First-principles data

## pristine Co(0001), N atom (bonded to 2 N, and to Co of the surface) of intact adsorbed benzotriazole, adsorbed at a surface density of 1.19 × 10¹⁴ per cm²
PBEsol ΔSCF on r2SCAN+rVV10 geometries results
remark: not checked against measurements
core-level N 1s binding-energy shift (relative to N bonded to 2 N in gaseous benzotriazole, after adding the adsorbate-free surface's work function): -1.49 eV

## dissociation step *Rh(CO)2 → *Rh(CO) + *CO on the (100) facet of Rh
RPBE//rev-vdW-DF2 results
remark: an earlier saddle may be higher
transition-state energy relative to the adsorbed reactant: 0.35 eV

## hydroxylated monoclinic HfO2(-111) with 2.3 terminal and 2.3 bridging OH/nm², reaction O-W(NtBu)2(NMe2)* + H2O → O-W(NtBu)2(OH)* + HNMe2 (co-reactant's ligand exchange; following O-H* + W(NtBu)2(NMe2)2 → O-W(NtBu)2(NMe2)* + HNMe2; the grafted W is bonded to two O of the surface), cell cross-section 1.31 nm² parallel to the surface
r2SCAN+rVV10 results
R(H-N) in the transition-state geometry, new bond: 2.03 Å
R(W-O) in the transition-state geometry, new bond: 2.39 Å
transition-state interatomic distance of the O–H bond broken in the reaction: 0.98 Å
transition-state interatomic distance of the Hf–N bond broken in the reaction: 4.17 Å
transition-state interatomic distance of the W–N bond broken in the reaction: 2.05 Å
lower limit of the transition-state imaginary frequency: 208 cm-1

## Cl/Si0.5Ge0.5(100)-(2×1) with two Cl per dimer, one on each atom, surface Si atom (bonded to Si and 2 Ge, and to N of the adsorbate; 1.9 Å below the adsorbate-free surface's top heavy atom) beside reacted Hf(NMe2)4 (turned into C8H24ClHfN4 (with Cl from the slab, on Si)), adsorbed at a surface density of 0.82 × 10¹⁴ per cm²
r2SCAN on r2SCAN+rVV10 geometries results
remark: one random arrangement of the alloy; other products may be lower
ground-state QTAIM charge of Si: 1.05 e

## Ga-As bond-breaking step in wet etching of GaAs (modeled by the Ga(OH)2(H2O)-AsH2 cluster) by liquid water, in water alone, 1 additional explicit solvent water, hydrolytic cleavage
LC-ωPBE-D3(BJ)/SMD//B3LYP-D4 results
remark: this method missed its lab check; includes the metal's uptake of water; the metal may hold too few waters
ΔG‡_TS2 vs. infinitely separated reactants, Ga-O formation with Ga-As scission, 25 °C: 37.8 kJ/mol

## amorphous In-Ga-Zn oxide (In:Ga:Zn = 3:1:1), O atom (bonded to 3 In and 1 Zn; to 2 In and 2 Zn without the defect; 2.54 Å from the defect) at an O vacancy (charge +2; the missing O was bonded to 4 In; nearest metals In at 2.2 Å, In at 2.4 Å, In at 2.5 Å, In at 2.8 Å and Zn at 3.3 Å)
r2SCAN results
remark: such values missed their lab check; a learned potential made the glass; includes a lasting rearrangement of the glass; the sign means little, as η is near 1
electric quadrupole coupling constant C_Q of the O-17 nucleus: 1.54 MHz
asymmetry parameter of the nuclear quadrupole interaction: 0.91

## rearranged clean β-Si3N4(0001) + 2.7 Cl(ads) per nm², simulation cell with a 1.50 nm² cross-section parallel to the surface
HSE06//r2SCAN+rVV10 results
remark: a rebuilt layer, which a real surface needn't reach
HOMO level of the slab's upper half relative to vacuum: -6.17 eV
CBM of the slab's upper half vs. vacuum: -3.59 eV

## Ir in Fm-3m, cubic, vacancy-assisted Y migration, on the Ir sublattice, in a pair with one Ir vacancy
optB86b-vdW on r2SCAN geometries results
remark: the same calculation in r2SCAN missed its lab check on differences between solutes
Ea for diffusion, equilibrium cv: 3.78 eV
diffusion activation energy at constant vacancy concentration: 2.03 eV

## amorphous In-Ga-Zn oxide (In:Ga:Zn = 1:4:1), Ga atom (bonded to 4 O; 2.25 Å from the defect) at an O vacancy with one H 2.5 Å away (charge +1; as H on metal; the missing O was bonded to 3 Ga; the metals nearest to the vacant site are Ga at 1.8 Å, Ga at 2.2 Å, Ga at 2.3 Å, Zn at 2.8 Å and Ga at 3.1 Å)
LAK on r2SCAN geometries results
remark: such values missed their lab check; a learned potential made the glass
⁷¹Ga quadrupole coupling C_Q (eQV_zz/h): 30.9 MHz

## As monovacancy near the interface of HfO2-capped, In-terminated InAs(001), interface 1 (HfO2 on the upper cation-terminated (001) face of InAs), 1.9 Å into InAs, bonded to 4 In
HSE06 results
remark: one site in one model; this method missed its lab check
one third of the trace of the 115In hyperfine tensor A, atom with the most spin, charge state -2: 2896.2 MHz

## wurtzite GaN in P63mc, Li on Ga's site next to Mn on Ga's site, charge -2, Cs symmetry, local vibrational mode: the 6th highest of 8, in a phonon gap
r2SCAN results
remark: its lab check passed, but had no case like this
harmonic isotope shift for ⁷Li → ⁶Li substitution at the defect Li site: 8.4 cm-1

## Al7BN8 in Cm, monoclinic, B-site Cd, chemically ordered alloy, growth conditions giving the lowest formation energy, Δμ(Cd) = 0 eV, Δμ(B) = -1.72 eV with respect to elemental Cd and B
r2SCAN with HSE06 band edges results
remark: the host itself is unstable; the chemical potentials are unsure; not converged with the cell's size; the defect may not keep this charge in a larger cell; not checked against measurements
defect formation energy at the valence band maximum (q = +1): 2.13 eV

## clean α-Al2O3(0001) surface, S atom (in F3S; bonded to 3 F, and to O of the surface) of reacted SF4 (split into F3S (on O) and F (on Al)), adsorbed at a surface density of 0.73 × 10¹⁴ per cm²
r2SCAN on r2SCAN+rVV10 geometries results
remark: other products may be lower
ground-state QTAIM charge of S: 2.59 e

## a-InGaZnO (In:Ga:Zn = 2:3:1), O atom (bonded to 2 In and 1 Ga; 2.68 Å from the defect) at interstitial H (charge +1; as a hydroxyl; nearest metals Ga at 2.4 Å, Ga at 2.7 Å, Ga at 2.7 Å, Ga at 3.4 Å and In at 3.5 Å)
r2SCAN results
remark: such values missed their lab check; a learned potential made the glass
electric quadrupole coupling constant C_Q of the O-17 nucleus: 4.36 MHz
asymmetry parameter of the nuclear quadrupole interaction: 0.42

## PSG with a 1:8 P:Si atomic ratio (modeled as Si32P4O74), reaction P-O + CH3OH → P-OCH3 + H-O of one molecule with one P-O bond, one scissile bond (1.59 Å, chosen for a low TS), attacked P center bound to 4 O, leaving-group O to 1 P and 1 Si at 136° to the scissile bond
r2SCAN+rVV10 results
remark: the glass is a bond-switching model
ZPVE contribution to the reactant-complex energy (w.r.t. the infinitely separated molecule and glass): 0.05 eV
change in zero-point energy on reaction (from the free molecule and the empty glass): 0.08 eV

## wurtzite AlN in P63mc, B on Al's site next to a vacancy of N, charge +2, spin 1/2, about Cs symmetry, nucleus: Al with 3 N at 1.84 to 1.85 Å, with the most spin, mean of 2 alike
DD-PBE0 on HSE06 geometries results
aluminum-27 nuclear quadrupole coupling eQV_zz/h: 21.2 MHz
atomic spin population (Voronoi partitioning): 0.253 electrons